Calculated properties

SevenNet-l3i5+D3(BJ) (machine-learned potential) run on LaBiO2Br2 [P4mm] finished: volume = 20.8 Å³/atom
PBEsol run on Ir3Rh3TiAl [Fmmm, #69] finished: polycrystalline longitudinal elastic wave velocity vl = 5.640 km s⁻¹, transverse elastic wave velocity in the polycrystal = 3.030 km s⁻¹, ΘD (elastic) = 419.9 K
LDA run on K2MgH4 [I4/mmm], (001) surface, 20.1 Å film (remark: doubtful: it includes the strain energy of another functional's geometry) finished: E_surf = 0.19 J m-2
HISS run on (10-10) Ti3Cu4Ge2 surface [P-62m, #189], 5.3 Å film (remark: doubtful: it includes the strain energy of another functional's geometry) finished: E_surf = 2.20 J m-2
HSE06 run on CsKPtTe2 [Imm2, #44] finished: ΘD (elastic) = 116.5 K
r²SCAN run on (010) double perovskite lanthanum zinc titanate surface, 5.6 Å film finished: E_surf = 1.09 J m-2
LDA run on Pd6MgIn [Cmmm, #65] finished: volume = 14.9 Å³/atom
rMS-RPBEl run on famatinite Cu3SbS4 [I-42m, #121], Re atom occupying a Cu lattice site (site 1 of 2), 1 in 12 finished: D(E) averaged from about 0.4 eV below to about 0.4 eV above EF = 0.341 states/eV per atom